Simulation summary

Q: What does HSE12s give for AlN2STi4 in P-6m2, No. 187?
A: The mean atomic volume is 12.3 Å^3/atom.

Q: What does PET-OMAD-S (machine-learned potential) give for Ca2LuO6W in C2/m, No. 12?
A: The mean atomic volume is 12.7 Å^3/atom.